Simulation summary

Crystal, Space group, System, Theory, "Bond length P-P (at the defect, 64-site cell, one k-point) [Å]"
zinc-blende GaP, F-43m, "interstitial P, charge 0, Cs symmetry", PBEsol at r2SCAN's lattice, 2.148